* Co₅AlCu in I4mm, (001) biaxial strain, ε = +1.6%: GGA-PBEsol perpendicular strain ε_⊥ along the (001) normal -2.612 %
* W₅Ta in P4/mmm, (001) biaxial strain, ε = -2%: r²SCAN perpendicular strain ε_⊥ along the (001) normal 1.712 %
* Hf₄ZrN₄ in I4/m, (001) biaxial strain, ε = -1.5%: r²SCAN perpendicular strain ε_⊥ along the (001) normal 1.541 %
* Fe6InSb in P4/mmm, +2.4% biaxial strain in the (001) plane: GGA-PBEsol perpendicular strain ε_⊥ along the (001) normal -3.487 %
* ScAg2O4 in I41/a, -1% biaxial strain in the (001) plane: r²SCAN perpendicular strain ε_⊥ along the (001) normal 0.863 %
* ordered In₀.₇₅Ga₀.₂₅As in I4/mmm, (001) biaxial strain, ε = -1.6%: r²SCAN perpendicular strain ε_⊥ along the (001) normal 0.854 %
* ordered Ba₀.₅Sr₀.₅TiO₃ in P4mm, (001) biaxial strain, ε = -0.8%: GGA-PBEsol perpendicular strain ε_⊥ along the (001) normal 0.922 %
* ordered InAs₀.₈₇₅Sb₀.₁₂₅ in P-4m2, (001) biaxial strain, ε = +1.2%: r²SCAN perpendicular strain ε_⊥ along the (001) normal -1.424 %
* N-Nb2O5 in C2/m, -1% biaxial strain in the (001) plane: HSE perpendicular strain ε_⊥ along the (001) normal 0.470 %
* InCuFe₂S₄ in I-42m, (001) biaxial strain, ε = +1.5%: GGA-PBEsol perpendicular strain ε_⊥ along the (001) normal -2.214 %
* Ba₃In₂O₆ in I4/mmm, (001) biaxial strain, ε = -0.8%: r²SCAN perpendicular strain ε_⊥ along the (001) normal 0.600 %
* Sc₄RuCo in P4/mmm, (001) biaxial strain, ε = +1%: GGA-PBEsol perpendicular strain ε_⊥ along the (001) normal -1.176 %